Calculated properties

formula & space group & case & method & result \\
\hline
platinum antimonide (Pt$_3$Sb$_2$) & Ibam & - & r2SCAN+rVV10 & density 14.45 g/cm3; energy relative to competing phases -7 meV/atom; atomisation energy per atom 5.16 eV per atom; DOS at the Fermi level 0.24 per eV per atom \\
strontium magnesium oxide (SrMg$_2$O$_3$) & Immm & point defect $\mathrm{Ag_{i}}$ & r2SCAN, against HSE06's band edges & donor level below the CBM 1.42 eV; ionization energy of the deepest defect level, measured from the nearer band edge 1.42 eV \\
Nd2Au2Zn15 & R-3m & (10-11) surface & DFT-r2SCAN & vacuum work function 3.81 eV \\
Pb$_{15}$Tm$_8$GeSb$_8$O$_{48}$ & P1 & - & r2SCANh & E$_{form}$ -2.08 eV per atom \\
Li$_3$Ni$_4$SbO$_8$ & C2/m & point defect $\mathrm{V_{O}}^{0}$ & r2SCAN+U & net magnetic moment of the vacancy supercell relative to the pristine supercell 0.00 Bohr magnetons \\
ε-Ag$_3$Sn & - & - & DFT-PBEsol & net magnetic moment μ 0.00 Bohr magnetons per atom \\
Sc-Mg-In compound ScMgIn & P6$_3$/mmc & - & DFT-r2SCAN & E$_{form}$ -0.39 eV per atom \\
Mn-Pd-Cu compound MnPd$_3$Cu$_4$ & P4/mmm & - & DFT-r2SCAN & net magnetic moment μ 0.56 Bohr magnetons per atom \\